Computed values

With LDA, we obtain for rhombohedral Al1 O3 Sc1 (R3c, #161) a heat of formation of -3.67 eV/atom.

Calculations on 1T-HfS2 (P-3m1, #164) (+3% uniaxial strain along [1-100], other dimensions held) with r²SCAN+D3(BJ) yield an average nearest-neighbour interatomic distance of 2.539 Å, a shortest bond length from S to its first coordination sphere of 2.539 Å and a first-shell S bond distance (max.) of 2.564 Å.